formula	space group	case	functional	remark	E_vac − EF [eV]
SnCo2U2	P4/mbm	(100) face, 7.2-Å-thick slab	GGA-PBEsol	-	3.19
Y3C	-	(11-20) film, about 7 Å thick, with Sc for the outermost Y	GGA-PBEsol	-	2.95
NiSe2	-	sheet	LDA	-	5.10
HfIrGe	Pnma	(100) surface, 9.7 Å film	BEEF-vdW	-	3.55
BiAuPtBaSb	P21/m	(010) face, 9.6-Å-thick slab	HSE12s+SOC	-	3.81
AlCu2Y3	P4/mmm	(110) face, 9.7-Å-thick slab	OFR2	-	3.34
InCu2Sc2	P4/mbm	(100) face, 7.1-Å-thick slab	HSE	-	3.52
FePt2Ni6	C2/m	(001) surface, 14.4 Å film	r²SCAN	-	4.87
Bi4Sb2SeTe8	-	neutral V_{Bi} (next to 2 Se and 4 Te) in a sheet, simulation box of 30 atoms	MS1	doubtful: the cell, or its vacuum, may be too small for this result	5.29
CoFe3Mn	-	thin (010)-oriented layer, about 8 Å thick, orientation given in the ordered crystal's axes, with nickel in place of the outermost manganese	GGA-PBEsol	-	4.95
Cu2FeSnS4	I-42m	(100) surface, 8.1 Å film	PBEsol+SOC	not the ground state	5.34
Al2InZr	I-4m2	(100) face, 6.0-Å-thick slab	HSE	-	4.16
Pd3Sc2Y	P4/mmm	(101) face, 9.4-Å-thick slab	r2SCAN+SOC	-	3.41
Co6Nb4Ta3	R-3m	(10-11) face, 12.6-Å-thick slab	HSE	-	4.15
W5Mo	P4/mmm	(110) surface, 8.9 Å film	r²SCAN	-	4.87
CrRh3	I4/mmm	(100) surface, 3.7 Å film	GGA-PBEsol	-	4.95
Ru2VMg	P4/mmm	(110) face, 6.3-Å-thick slab	HISS	-	4.44
K2N2Cl	C2/m	(010) surface, 8.4 Å film	GGA-PBEsol	-	1.70
Pd4La2P3	I-4m2	(100) face, 6.2-Å-thick slab	mBEEF	-	4.02
IrV2C	P63/mmc	(11-20) face, 5.6-Å-thick slab	GGA-PBEsol	-	4.33
HfAlC2	P4/mmm	(110) surface, 11.3 Å film	optB88-vdW	-	4.45
InNi5	Cmmm	(100) face, 7.3-Å-thick slab	r²SCAN	doubtful	4.59
Sc5GeS4	I4/m	(001) face, 10.4-Å-thick slab	HSE	-	2.92
AlNiCo2	I-4m2	(100) face, 9.1-Å-thick slab	LDA	-	5.02
InZn2Sc3	P4/mmm	(110) face, 11.7-Å-thick slab	r2SCAN+SOC	-	3.96
PdRh2Si2	P4/mbm	(100) face, 13.8-Å-thick slab	r2SCAN+D3(BJ)-ATM	-	4.78
Sn2Ag2Mg2Sr	R-3m	(10-10) face, 5.4-Å-thick slab	LDA	-	2.96
WTa2B2	P4/mbm	(100) face, 15.2-Å-thick slab	vdW-DF3-opt1	-	4.51
InTa3	-	thin (110)-oriented layer, with a thickness of about 7 Å	HSE	-	4.76
ZnCuIrSr	R3m	(11-20) face, 6.4-Å-thick slab	r2SCAN+SOC	-	3.53
PbCa3H2	Cmcm	(110) face, 6.9-Å-thick slab	HSEsol	doubtful	2.73
Fr3As	P63/mmc	(0001) face, 17.0-Å-thick slab	GGA-PBEsol	doubtful	1.74